1. GaAs, thin film exposing the (110) face, roughly 10 Å in thickness, outermost As sites occupied by N: PBE mean nearest-neighbour distance 2.212 Å, vertical height h between the lowest and highest atoms 6.893 Å, distance from a substituted site to the nearest host atom in the film 1.925 Å
2. AuCuSn2 (space group P-3m1), (11-20) surface plane, 4.3 Å thick: PBEsol electron work function 4.48 eV
3. NiFe (space group P-6m2), (11-20) surface plane, 5.0 Å thick: PBE electron work function 4.26 eV
4. Li2TaNbO6 (space group R3): PBEsol E_f -2.79 eV/atom